Calculated properties

Formula, Symmetry, Case, Theory, Remark, Result
AlGaTeSe, -, sheet, PBEsol+D3(BJ), doubtful, electron affinity 3.53 eV
Sc2Si3N4O3, P-421m, -, LDA, -, hole mass (harmonic mean over directions) 1.817 m_e
SnGeS2, Pmc21, "sheet, layer count 3", HSE06@PBE, -, theoretical band gap 1.08 eV
Au3Ag intermetallic, C2/m, "neutral O interstitial defect (O_i), periodic cell with 36 atoms", r²SCAN, -, density of states within about 0.4 eV of the Fermi level 0.265 states/eV per atom
Na6CdCl8, Fm-3m, -, PBEsol+D3(BJ), -, bulk modulus 26 GPa
Hf2ZrAl intermetallic, Pmm2, -, PBEsol, -, density of states within about 0.4 eV of the Fermi level 0.922 states/eV per atom
lithium zinc cadmium arsenide (Li4ZnCd3As4), P-43m, "neutral Li vacancy (V_Li) (4-fold site), periodic cell with 24 atoms", PBE, -, mean outward shift of the defect site's first shell of neighbours 0.006 Å; largest shift of a host atom 0.077 Å
gallium aluminum nitride (GaAlN2), R3m, "(11-20) facet, d_slab = 9.4 Å", PBEsol, -, theoretical band gap 2.04 eV
Sn2Ge4Se3Te3 (010) surface, Cm, d_slab = 12.5 Å, PBEsol, -, ionization potential 4.58 eV
Hf2CN, P-3m1, -, SCAN, -, density of states within about 0.4 eV of the Fermi level 0.275 states/eV per atom
cobalt nickel boride (CoNiB), Fmmm, "(110) facet, d_slab = 5.3 Å", PBEsol, -, magnetic moment 0.31 μB/atom
LiC6, P6/mmm, "neutral N interstitial, 42-atom cell", PBEsol, doubtful, density of states within about 0.4 eV of the Fermi level 0.175 states/eV per atom